[r²SCAN] Si→Sn substitution at the WSi₂(110)/Si(001) junction interface, sheet concentration of 1.12×10¹⁴ atoms/cm² (remark: an idealized interface; this method failed its lab check): energy relative to the main interface site (in place of Si, in the interior of WSi2) = 2.21 eV
[r2SCAN with HSE06 band edges] Nb5Si3 on GaAs(001) (remark: this method failed its lab check): electron barrier = 0.17 eV, hole barrier = 1.06 eV
[r2SCAN+rVV10] monoclinic MoO₂(010) deposited on cubic SrZrO₃(100) (remark: this method failed a lab check: work of separation): work of separation = 1.25 J/m²
[r2SCAN+rVV10] Fdd2 PdF4(110) on I4/mcm TlInSe2(110): work of separation = 1.34 J/m², shortest distance across = 2.21 Å, interface dipole = 3.91 eV